monoclinic HfO2, N–Si complex (NO–SiHf), charge +3, on the O site with 3 Hf at 2.04 to 2.14 Å, atom: Hf with 6 O at 2.02 to 2.20 Å and 1 N at 2.55 Å, 2.2 Å from the defect by DFT-r2SCAN -> Bader charge of Hf (ground state) 2.62 e, change in the Bader charge of Hf (from the perfect crystal) -0.03 e